{"compound": "cubic Fe4HgTa", "space_group": "F-43m, No. 216", "system": "on the lattice of TaFe4Zn", "method": "r²SCAN", "average DOS within approximately ±0.2 eV of the Fermi level [states/eV per atom]": 0.597, "spin polarisation in the vicinity of the Fermi level [%]": -4.35, "polycrystalline shear modulus in the Voigt-Reuss-Hill approximation [GPa]": 113.7, "E_VRH [GPa]": 291.2, "second-order elastic constant C11 [GPa]": 346.0, "second-order elastic constant C12 [GPa]": 159.3}
{"compound": "tetragonal Ag2Au4Y", "space_group": "I4/mmm, No. 139", "method": "MS2", "average DOS within approximately ±0.2 eV of the Fermi level [states/eV per atom]": 0.528}
{"compound": "tetragonal CoNi2Ru2", "space_group": "I4mm, No. 107", "method": "PET-OMat-S (machine-learned potential)", "compression modulus [GPa]": 209}
{"compound": "triclinic Li4S6SiSn", "space_group": "P1, No. 1", "system": "+4.5% uniaxial strain along [100]", "method": "r²SCAN", "calculated minimum direct energy gap [eV]": 2.755}